First-principles data

Task: estimate the r2SCAN meta-GGA result for an In atom (bonded to 6 O; 3.47 Å from the defect) at interstitial H (charge +1; as a hydroxyl; nearest metals Ga at 2.3 Å, Zn at 2.5 Å, Zn at 2.7 Å, In at 2.8 Å and In at 3.5 Å) in amorphous InGaZnO4 generated with a cooling rate of 270 K/ps (remark: not checked against measurements; a learned potential made the glass; includes a lasting rearrangement of the glass; without the cell's charged background, about 0.2 eV higher per unit of positive charge; with the core hole its sign may differ).
Answer: In 1s binding energy shift in the initial-state approximation, relative to the In mean in the pristine film -0.67 eV and initial-state In 1s core-level shift (CLS) from the same atom's binding energy in the pristine structure 0.26 eV